Calculated properties

| Crystal | Symmetry | Functional | Atomic volume [Å³ per atom] |
|---|---|---|---|
| monoclinic Y4MgS7 | C2/m | r2SCAN | 22.4 |